[GGA-PBE] RbKBrI [P4/mmm], +2.4% biaxial strain in the (001) plane: mean atomic volume = 47.1 Å³/atom
[HSE06@PBE] HfSiC2 [P63mc], -0.75% biaxial strain in the (0001) plane: calculated min. direct gap = 1.645 eV
[GGA-PBEsol] monoclinic Ta5MoC6 [No. 12]: enthalpy of formation = -0.55 eV/atom
[r²SCAN] monoclinic HfTi3Si4 [No. 11]: mean atomic volume = 15.3 Å³/atom
[GGA-PBE] In2PAs [R3m]: lowest zone-center optical phonon frequency (negative if imaginary) = 47.86 1/cm
[PET-OMat-S (machine-learned potential)] trigonal Ti4Hf2CN [No. 164]: G_VRH = 45.98 GPa, polycrystalline Young's modulus (Hill) = 122.8 GPa, elastic stiffness constant C11 = 222.4 GPa, elastic stiffness constant C12 = 113.0 GPa, elastic stiffness constant C13 = 65.80 GPa, elastic stiffness constant C33 = 194.4 GPa
[r²SCAN] monoclinic SnGeSb2Te5 [No. 8], under uniaxial strain of +1% in the [001] direction: a-axis lattice constant = 13.96 angstrom, length of lattice vector b = 6.177 angstrom, cell parameter along the c axis = 9.902 angstrom, D_calc = 5.941 g/cc, avg. NN distance rNN = 2.865 angstrom, smallest first-neighbour distance of tellurium = 2.719 angstrom [observed: unstrained SnGeSb2Te5 (trigonal, P-3m1): density 6.46 g/cm³ (X-ray density)]
[GGA-PBEsol] trigonal InAgCu2 [No. 164]: lowest zone-center optical phonon frequency (negative if imaginary) = 67.09 1/cm